First-principles data

cubic BaCl2 | LDA | Poisson's ratio ν_H in the Hill approximation: 0.337 | longitudinal sound velocity v_l (polycrystalline): 3.896 km/s | polycrystalline transverse sound velocity: 1.934 km/s | Debye characteristic temperature from elastic data: 207.7 K